First-principles data

Formula	Space group	Case	Theory	Remark	Result
RhAl	Pm-3m	in shear on (110) along [1-11], other stresses relaxed	DFT (r2SCAN)	-	ΔV/V0 at shear strain γ = 1.4% 0.0 %; ΔV/V0 at shear strain γ = 3.5% 0.1 %; ΔV/V0 at shear strain γ = 7% 0.4 %; ΔV/V0 at shear strain γ = 10.5% 0.6 %; ΔV/V0 at shear strain γ = 14% 1.0 %; ΔV/V0 at shear strain γ = 17.5% 1.4 %
pseudomorphic Al0.25Ga0.75N on GaN(0001)	-	Al atom (bonded to 3 N at 1.87 to 1.91 Å; 1.9 Å from the defect's centre; 1.0 Å into the Al0.25Ga0.75N from the interface at the N face (000-1) of GaN) at an N vacancy (charge 0; spin moment 1 μB; 1.6 Å into the Al0.25Ga0.75N from the interface at the N face (000-1) of GaN) in a stack	PBEsol ΔSCF on HSE06 geometries	atoms' shifts narrowly missed their lab check; one small model of the interface; the alloy is an ordered stand-in; the frozen core made Al's shifts 12% off in test molecules	initial-state Al 2p binding energy shift relative to the same atom in the defect-free structure 0.65 eV
Al1 Os1	Pm-3m	antisite mixing between the sublattices, chemical long-range order 0.75 (1 ordered, 0 random), spin-polarized from a ferromagnetic start	DFT-PBEsol	relaxed without spin	typical nearest-neighbor distance d(Al–Al) 2.71 angstrom; typical nearest-neighbor distance from Al to Os 2.55 angstrom; typical nearest-neighbor distance d(Os–Os) 2.67 angstrom
gallium arsenide	F-43m	under (111)[1-10] shear, all other stress components relaxed	DFT (r2SCAN)	-	stored elastic energy under 1.4% shear deformation 0.5 meV/atom; stored elastic energy under 3.5% shear deformation 3.5 meV/atom; stored elastic energy under 7% shear deformation 13.6 meV/atom; stored elastic energy under 10.5% shear deformation 30.1 meV/atom; stored elastic energy under 14% shear deformation 52.4 meV/atom; stored elastic energy under 17.5% shear deformation 79.9 meV/atom
Ti	P63/mmc	interstitial S, under 1 bar of S2, if no compound forms	DFT (r2SCAN)	not checked against measurements; beyond the dilute limit, so only a formal value	log₁₀ ceq (dissolved S atoms per host atom, T = 100 °C) 30.4; log₁₀ ceq (dissolved S atoms per host atom, T = 400 °C) 14.5; log₁₀ ceq (dissolved S atoms per host atom, T = 800 °C) 7.2
a-In-Ga-O (cation ratio In:Ga = 1:2)	-	O atom (bonded to 3 In and 1 Ga; 3.68 Å from the defect) at an O vacancy holding two H (charge +2; as one H on metal and a hydroxyl; the missing O was bonded to 3 Ga; nearest metals Ga at 1.8 Å, Ga at 2.3 Å, Ga at 2.7 Å, Ga at 3.0 Å and Ga at 3.0 Å)	DFT (r2SCAN)	such values missed their lab check; a learned potential made the glass	C_Q(¹⁷O) 1.88 MHz; asymmetry parameter of the nuclear quadrupole interaction 0.81
the reaction Hf(cyclo[CCHCHCHCH])(CH3)2(Cp)* → Hf(CH3)2(Cp)* + cyclo[CCHCHCHCH]* on Si-terminated HfSi(210) (axes b < c < a)	-	-	optB88-vdW//rev-vdW-DF2	the same calculation in rev-vdW-DF2 missed its lab check; an adsorbate's ring lies on the surface, and has nearly left its metal	reaction barrier measured from the adsorbed reactant 0.91 eV
Mg1 O2 Zn1	Pmc2_1	C_Mg, ordered structure, atoms exchanged with the bulk elements	r2SCAN with HSE06 band edges	not checked against measurements	defect formation energy E^f for a mid-gap Fermi level 5.30 eV; equilibrium charge state for a mid-gap Fermi level 2 e
aluminum nitride	-	(V_Al + Mg_Al) complex, total magnetization (μB): 3 for q = -1, 2 for q = -2	hybrid DFT (HSE06)	the spin is unsure; the pair isn't bound at some charges	charge-state transition level (2-/-) referenced to the VBM 2.27 eV; charge-state transition level (2-/-) under the CBM 3.32 eV
clean Si0.5Ge0.5(001)-2×1	-	band of the bend of SiH bonded to two Ge and Si (2 modes per cell) at the reacting site after the step SiH4(g) → SiH3* + H* (at the two atoms of one dimer (bare Si and bare Si)), 2.5 nm² cell	r2SCAN+rVV10	not checked against measurements; the product may have lower forms	infrared intensity I⊥ (per cell, field perpendicular to the surface plane) 0.4 km/mol
reaction Ni(iPr-dad)2* → Ni(iPr-dad)* + iPr-dad* on Al/Ni-terminated NiAl(110) precovered with 1.8 CH3CH(CH2)CH3 per nm²	-	1.64 nm² cell, iPr-dad: 1,4-diisopropyl-1,4-diazabutadiene	harmonic transition-state theory on r2SCAN+rVV10//rev-vdW-DF2	the same calculation in rev-vdW-DF2 missed its lab check on clean surfaces' barriers; any barrier to entering the layer is left out; DFT didn't follow the whole path; may be too fast, as any rise to the separated fragments isn't counted	log10 γ (reaction probability per gas-phase collision with the surface, no blocking by the layer, 300 °C) -3.4
aqueous-phase hydrolysis of the Si-Ge linkage by water in the Si(GeH3)(OH)2-GeH3 cluster representing SiGe	-	no added explicit water, 1 mol L⁻¹ etchant, direct reaction path bypassing any adduct	LC-ωPBE-D3(BJ)/SMD//B3LYP-D4	this method missed its lab check; the change with temperature is unreliable; ωB97M-V's barriers for Ge and SiGe are far above those from measured etch rates	log10 of the reaction rate per bond in 1/s from the Eyring equation for pure water at 80 °C -9.1; log10 of the reaction rate per bond in 1/s from the Eyring equation for pure water at 160 °C -5.8
m-HfO2(-111), clean before modification, with 6.9 O nm⁻² converted to 2 Br each	-	reaction O(surface) + Br2(g) → 2 Br(surface) + 1/2 O2(g), A = 1.31 nm² per surface cell	HSE06//r2SCAN+rVV10	not checked against measurements; a rebuilt layer, which a real surface needn't reach	mean energy of reaction for building up this coverage from zero 1.09 eV
polar orthorhombic (Pca21) HfO2 with Ti on 12.5% of the cation sites	-	epitaxially strained to the (001) plane of the polar phase at 0% biaxial strain, in its own lowest-energy orientation, single Hf28Ti4O64 SQS	r2SCAN+rVV10	not checked against measurements	energy referenced to the polar Pca21 film 0.0 meV per formula unit
fluorinated anatase TiO2(101), with 5.2 terminal F and 5.2 bridging F per nm²	-	surface Ti atom (bonded to 2 F and 4 O, and to O of the adsorbate; 1.4 Å below the adsorbate-free surface's top heavy atom) beside intact adsorbed iPrOH, coverage 0.86 per nm²	r2SCAN ΔSCF on r2SCAN+rVV10 geometries	its lab check passed, but had no case like this; its calibration, in a metal, may not carry over; less sure, as electrons probably drifted into a level that the hole pulls down; functionals disagree widely; less sure for a transition metal in a compound	Ti 2p3/2 binding energy (referenced to the vacuum level of the adsorbate-free surface, calibrated to one measured line) 465.86 eV
O_i in the interfacial region of Si4O5N2 on Si(001)	-	on the a-Si4O5N2 side, 0.1 Å from interface 1, bonds to Si: 2 at charge 0, 2 at charge -2	hybrid DFT (HSE06)	one site in one model; a metastable level; its rebonding leaves an atom further out short of a bond; this method missed its lab check	ε_vert(-1→-2) − EV(Si) 1.03 eV; relaxation energy after the vertical transition from charge -1 to -2 0.35 eV; ΔQ between the relaxed geometries of charge states -1 and -2 2.4 amu^½ Å
(001)Si/SiO2 structure	-	added P atom (bonded to 3 Si at 2.29 to 2.31 Å; 0.6 Å into the Si from the interface) at a Si dangling bond (backed by three Si, a model of the Pb1 centre) with P in place of the Si (charge 0; 0.6 Å into the Si from the interface) in a stack	PBEsol ΔSCF on HSE06 geometries	atoms' shifts narrowly missed their lab check; one small model of the interface	P 2p3/2 BE (vs. Si VBM, calibrated to one measured peak) 128.89 eV
the aqueous cleavage of the Si-O bond of Si(CH3)2-O in the ring Si(CH3)2O(SiH2O)3 (a cluster model of a low-k organosilicate) by HF2⁻	-	3 further explicit waters, etchant at 1 mol/L, associative path	LC-ωPBE-D3(BJ)/SMD//B3LYP-D4	this method missed its lab check	complexation free energy at 25 °C (reactant complex minus separated reactants) 34.2 kJ mol⁻¹; activation free energy from the separated reactants to the first transition state (Si–F bond formation) at 25 °C 79.2 kJ mol⁻¹; Gibbs energy of the addition intermediate at 25 °C measured from the isolated reactants 76.0 kJ mol⁻¹; relative Gibbs energy of the post-reaction complex (25 °C, separated reactants as zero) 29.2 kJ mol⁻¹
antimony-doped R3m InGaZnO4 with a dopant concentration of 3.1×10²¹ cm⁻³ (25% of the zinc sites)	-	crystal with Ga and Zn in separate layers, neutral periodic doping, lattice not relaxed after doping (undoped r2SCAN), site symmetry 1, without SOC	LAK on r2SCAN geometries	not checked against measurements; the host is distorted throughout the cell; another form is close in energy, and other methods may prefer it; the Fermi level is uncertain	electron Fermi energy referenced to the conduction band edge 1.245 eV
wurtzite Al0.75Sc0.25N with Mg on 8.33% of the cation sites and Zr on 8.33% of the cation sites	-	stress-free, one quasi-random Al28Sc12Zr4Mg4N48 cell, lowest unconstrained path found for polarization reversal in 48 formula units	r2SCAN+rVV10	-	transition-state cell volume normalized per cation site 22.57 Å³; (c/a)_TS 1.280; computed band gap Eg (at the transition state) 1.81 eV
Ni(acac)2 adsorbed on Ni/Si-terminated NiSi(111) precovered with 7.8 Ni per nm²	-	1.54 nm² cell, acac: acetylacetonate	RPBE//rev-vdW-DF2	the same calculation in rev-vdW-DF2 missed its lab check on clean surfaces	binding energy to the surface (negative if bound) -0.25 eV; adsorption energy difference from the bare surface (positive if weaker) -0.25 eV
m-ZrO2(-111) fluorinated to 18.0 F per nm²	-	reaction Zr(SCH3)* + 3 F* → Zr vacancy + ZrF3(SCH3)(g) at a top Zr atom (originally bonded to 6 F; already out on the surface, 6.4 Å from its lattice site), reconstructed surface, 1.33 nm² cell	RPBE//r2SCAN+rVV10	not checked against measurements; the surface has many rebuilt forms, and lower ones may exist; the surface is metastable, as it has a lower form	energy change on desorption of the etch product 0.02 eV
the reaction NH3* → NH2* + H* on Al/Co-terminated CoAl(110) precovered with 3.3 I per nm²	-	0.91 nm² cell	harmonic transition-state theory on rev-vdW-DF2	this method missed its lab check on clean surfaces' barriers	log10(k1/s⁻¹), forward step, T = 200 °C 4.7; log10(k1/s⁻¹), forward step, T = 300 °C 6.1; log10(k1/s⁻¹), forward step, T = 400 °C 7.1; log10 of the backward rate constant in site⁻¹ s⁻¹ at 300 °C and unit coverages 0.6
uncovered (111) face of aluminum	-	W atom (in F4W; bonded to 4 F, and to Al of the surface) of the adsorbed product of the step WF5* → WF4* + F* (earlier: WF6 dissociates at its bond to F), θ = 0.91 nm⁻²	r2SCAN ΔSCF on r2SCAN+rVV10 geometries	not checked against measurements; not fully relaxed in its magnetic state; may be in another magnetic state; the product may have lower forms; less sure for a transition metal in a compound	XPS chemical shift of W 4f7/2 vs. W bonded to 6 F in WF6(g) (adsorbate-free surface work function added) -9.90 eV; tungsten 4f7/2 chemical shift (initial-state part, relative to tungsten bonded to 6 F in WF6 vapour, after adding the work function of the surface without adsorbates) -4.67 eV; final-state (FS) term of the W 4f7/2 CLS (ref. W bound to 6 F in WF6 gas, adsorbate-free surface WF added) -5.23 eV
Ru(hfac)2(CO)2 adsorbed on Ru(0001) precovered with 0.6 hfac per nm²	-	1.59 nm² cell, hfac: hexafluoroacetylacetonate	rev-vdW-DF2	an adsorbed state may be short-lived	net adsorbate charge (Bader partitioning of the electron density) -1.70 e; work function change upon adsorption, ΔΦ 0.14 eV; top harmonic vibrational frequency of the adsorbed species 3054 cm⁻¹
(V_O + F) complex near the SiO2/Si0.75Ge0.25(110) interface with Si0.75Ge0.25 coherently strained to Si	-	d_int = 0.3 Å (in a-SiO2, from interface #1)	DFT (r2SCAN)	one site in one model; includes a wider rearrangement of the stack; not checked against measurements	binding energy Eb referenced to an isolated F atom, positive for a bound state, with the defect charge unchanged at -1 5.89 eV
IrCl(CO)3 adsorbed on Si-terminated IrSi(011) (axes b < a < c) precovered with 3.8 N(CH3)2 per nm²	-	lateral cell area: 1.57 nm²	rev-vdW-DF2	this method missed its lab check on clean surfaces; it may split as it lands	binding energy to the surface (negative if bound) -2.30 eV
amorphous In-Zn oxide (In:Zn = 1:5)	-	Zn atom (bonded to 4 O; 3.81 Å from the defect) at an O vacancy holding one H (charge -1; as H on metal; the missing O was bonded to 1 In and 3 Zn; nearest metals Zn at 1.6 Å, Zn at 1.9 Å, In at 2.1 Å, Zn at 2.5 Å and Zn at 3.1 Å)	HSE06 on r2SCAN geometries	such values missed their lab check; a learned potential made the glass; it may ionize in a larger cell; metals trap two of the electrons, and in HSE06 such forms are almost never as stable as charge +1	⁶⁷Zn quadrupole coupling C_Q (eQV_zz/h) 27.2 MHz
*HCOOH → *HCOO + *H over Ir(100)	-	-	r2SCAN+rVV10//rev-vdW-DF2	the same calculation in rev-vdW-DF2 missed its lab check	reaction barrier measured from the adsorbed reactant 0.35 eV; apparent activation barrier, referenced to the gas-phase reactant -0.70 eV
a-Ga-Zn-O (cation ratio Ga:Zn = 1:1)	-	O atom (bonded to 4 Zn at 1.88 to 2.02 Å), non-defective cell, melt-quench realization 5	r2SCAN with semicore states	such values missed their lab check; a learned potential made the glass	C_Q(¹⁷O) 3.47 MHz
Zn_4 on clean GaN(10-10)	-	unreacted with the surface	rev-vdW-DF2	the same calculation in r2SCAN+rVV10 missed its lab check	heaped or upright minus flat-lying energy difference 0.59 eV
vitreous Ga2O3	-	reaction Ga-O + H2S → Ga-SH + H-O of one molecule with one Ga-O bond, scission of a representative 1.85 Å bond, with 5 O around the attacked gallium and 2 Ga subtending 126° at the leaving oxygen	r2SCAN+rVV10	this method missed its lab check on reaction energies; a learned potential made the glass; other bonds change too; the search is unsure in glasses with a metal; the attacked bond doesn't fully break	free energy change of the reaction at 25 °C with every gaseous species at 1 bar 1.35 eV; free energy change of the reaction at 400 °C with every gaseous species at 1 bar 2.05 eV; free energy change of the reaction at 900 °C with every gaseous species at 1 bar 2.96 eV